LDA (VWN) predicts that a (110) slab of Al2NiRu (space group P4/mmm, No. 123) (d_slab = 10.5 Å) has a density of states N(E) averaged over approximately E_F ± 0.2 eV of 0.555 states/eV per atom. PBEsol gives a (010) slab of TaTiSi2 (space group P-6m2, No. 187) (d_slab = 4.4 Å) a density of states N(E) averaged over approximately E_F ± 0.2 eV of 0.962 states/eV per atom. PBE+D3(BJ) gives ZrSe2 (space group P63/mmc, No. 194) (remark: doubtful) a density of states N(E) averaged over approximately E_F ± 0.2 eV of 0.223 states/eV per atom. LDA gives rock-salt YS (space group Fm-3m, No. 225) a density of states N(E) averaged over approximately E_F ± 0.2 eV of 0.456 states/eV per atom and a ⟨v_F⟩ of 8.716 10⁵ m/s. LDA predicts that the (10-10) surface of VMoN2 (space group P-3m1) (4.8 Å film) has a density of states N(E) averaged over approximately E_F ± 0.2 eV of 0.578 states/eV per atom. PBEsol gives a (101) slab of Ru5NbTi4 (space group P4/m, No. 83) (d_slab = 11.2 Å) a density of states N(E) averaged over approximately E_F ± 0.2 eV of 0.677 states/eV per atom. PBE predicts that a (111)-oriented film of Pd (with a thickness of about 13 Å) has a density of states N(E) averaged over approximately E_F ± 0.2 eV of 2.175 states/eV per atom. PBEsol predicts that a (100) slab of NbSiAs (space group P4/nmm, No. 129) (d_slab = 10.4 Å) has a density of states N(E) averaged over approximately E_F ± 0.2 eV of 0.415 states/eV per atom. r2SCAN gives a (010) slab of Al5Mg (space group C2/m, No. 12) (d_slab = 4.4 Å) (remark: doubtful) a density of states N(E) averaged over approximately E_F ± 0.2 eV of 0.392 states/eV per atom. PBEsol predicts that a (100)-oriented film of NiPdGeSi (thickness: approx. 8 Å, indexing: ordered cell, substitution: Zr for outermost Ge) has a density of states N(E) averaged over approximately E_F ± 0.2 eV of 0.311 states/eV per atom. r²SCAN+SOC gives W2TaN3 (space group P-6m2, No. 187) a density of states N(E) averaged over approximately E_F ± 0.2 eV of 0.445 states/eV per atom. PBEsol gives a (100) slab of Ti4CS (space group I-4m2, No. 119) (d_slab = 6.7 Å) a density of states N(E) averaged over approximately E_F ± 0.2 eV of 0.836 states/eV per atom. r2SCAN gives a (110) slab of RuMoSi (space group F-43m, No. 216) (d_slab = 10.2 Å) a density of states N(E) averaged over approximately E_F ± 0.2 eV of 0.553 states/eV per atom. PBEsol gives a (100) film of WIr (about 11 Å thick, with Rh for the outermost Ir) a density of states N(E) averaged over approximately E_F ± 0.2 eV of 0.750 states/eV per atom. LDA predicts that TiOBr (space group Pmmn, No. 59) has a density of states N(E) averaged over approximately E_F ± 0.2 eV of 0.524 states/eV per atom. WC gives Ni4Co (space group C2/m, No. 12) a density of states N(E) averaged over approximately E_F ± 0.2 eV of 1.281 states/eV per atom, a spin polarisation near the Fermi level of -75.42 % and a largest local spin magnetic moment μ_spin of 1.701 μ_B.